Calculated properties

## Ga₃CuBa₂Ge₄ (P4̄m2), La-for-Ba substitution, x_La = 25%
BEEF-vdW results
remark: doubtful
average DOS within approximately ±0.4 eV of the Fermi level: 0.346 states/eV per atom

## V₇ZrC₄S₄ (P3̄m1), pair in the middle configuration
r2SCAN meta-GGA results
average DOS within approximately ±0.4 eV of the Fermi level: 0.645 states/eV per atom
pair interaction energy (negative = attractive): 0.319 eV